We ran PBEsol on Cd substituting for Ag in Pd5Au2Ag (space group Pbam) (1 in 4) and found that its substitutional energy is -0.98 eV.

We ran MACE-MPA-0 (machine-learned potential) on the (112̄0) Y₄SnC₂Bi surface (space group P6̄m2) (slab thickness = 3.6 Å) and found that its surface energy per unit area is 0.83 J/m².

We ran MS-B86bl on a bismuth dopant on a tin site (BiSn) in La₉AlSn₂ (space group P4/mmm) (1 out of 4) (remark: doubtful: it includes the strain energy of another functional's geometry) and found that its substitutional energy is -0.11 eV.

We ran PBEsol on In₃Al₂Ga₂P₂As₅ (space group Cm) and found that its polycrystalline longitudinal sound velocity is 4.898 km s⁻¹, its aggregate shear-wave velocity VS is 2.739 km s⁻¹, its Debye temperature ΘD from the average sound velocity is 313.9 K and its hole effective mass mh* harmonically averaged over directions is 0.122 m0.

We ran HSE06+SOC on a neutral niobium antisite on the molybdenum site (NbMo) (site 2 of 2) in a sheet of NbMo₂Se₆ (27 atoms per supercell) (remark: doubtful) and found that its E_vac − E_CBM is 5.21 eV.

We ran v2-sregTM on a neutral native germanium interstitial (Geᵢ) in SnGe₃C₂ (space group P3m1) (24 atoms per supercell) and found that its DOS near EF (about ±0.4 eV) is 0.151 states/eV per atom.

When W substituting for Mo in MoPt2Cu (space group P4/mmm) (1 in 8) is calculated with r2SCAN, the lattice parameter a is 2.768 Å, the lattice constant c is 7.468 Å, the ⟨d⟩ from the doped site to its 12 NNs is 2.750 Å and the relative variation of the volume per atom is 0.078 %.

We ran r2SCAN+SOC on the (100) ZrNb₂N surface (space group P4/nmm) (slab thickness = 9.8 Å) (remark: doubtful: it includes the strain energy of another functional's geometry) and found that its surface energy per unit area is 2.41 J/m².

When MgCu2Zn4 (space group I4/mmm) is calculated with LDA, the DOS near EF (about ±0.2 eV) is 0.306 states/eV per atom.

We ran HSE06 on the (101) Nb₄NiAs surface (space group P4/mcc) (slab thickness = 3.9 Å) and found that its calculated band gap is 0.00 eV.

We ran r2SCAN on a neutral magnesium antisite on the hafnium site (MgHf) in Mg₃Hf₂TaN₆ (space group C2/m) (36-atom simulation cell, with respect to the elemental phases) and found that its ΔEf is 1.01 eV.

When the (101̄0) Y₃CBi surface (space group P6₃/mmc) (slab thickness = 5.8 Å) is calculated with HSE06, the DOS near EF (about ±0.2 eV) is 0.387 states/eV per atom.